Calculated properties

| crystal | case | functional | remark | segregation energy from a substitutional site in bulk Mo (negative if bound) [eV] |
|---|---|---|---|---|
| Ni solute atom at the Σ9 (221) symmetric tilt grain boundary about the [1-10] axis in body-centred cubic Mo | lowest-energy interstitial site, one solute atom per 0.89 nm² | DFT (r2SCAN) | this method missed its lab check | -1.62 |